H-covered Si(001)-2×1, band of the wag of SiH2 bonded to two Si (one mode per cell) at the reacting site before the step H* + H* → H2(g) (with one atom from each of two neighbouring top atoms that aren't dimerised (SiH-H and GeH-H); each site atom also has an outer H), 2.4 nm² cell | DFT-PBEsol (remark: not checked against measurements) | per-cell infrared absorption intensity for light polarized normal to the surface 0.0 km/mol
(101) surface of α-cristobalite SiO$_2$ with 4.9 Q³ silanols/nm², band of the skeletal bend at C bonded to two C and Si (mixed with the C-C stretch of CH bonded to two C; antisymmetric Si-O stretch of O bonded to two Si; one mode per cell) at the reacting site after the step O-H* + SiPh(OMe)3 → O-SiPh(OMe)2* + MeOH, 1.6 nm² cell | DFT-PBEsol (remark: not checked against measurements; the product may have lower forms; rough, from few k-points) | I$_{IR}$ per cell (in-plane, x + y) 54 km/mol